Calculations on the Al(CH₃)₃/Mo(111) adsorption system with detailed balance with unit sticking on rev-vdW-DF2 (remark: this method missed its lab check on binding energies; some starts fell apart, so it may be short-lived) yield a log10 of the desorption rate constant in s⁻¹ (200 °C) of -13.4, a log10 of the desorption rate constant in s⁻¹ (300 °C) of -7.7 and a log10 of the desorption rate constant in s⁻¹ (400 °C) of -3.8.
With detailed balance with unit sticking on r2SCAN+rVV10//rev-vdW-DF2, we obtain for cyclo[C(CH₂CH₃)CH₂CH₂CH₂CH₂CH]* on Ru(101̄5) (remark: the same calculation in rev-vdW-DF2 missed its lab check on binding energies) a log10 of the desorption rate constant in s⁻¹ (200 °C) of -9.2, a log10 of the desorption rate constant in s⁻¹ (300 °C) of -4.4 and a log10 of the desorption rate constant in s⁻¹ (400 °C) of -1.1.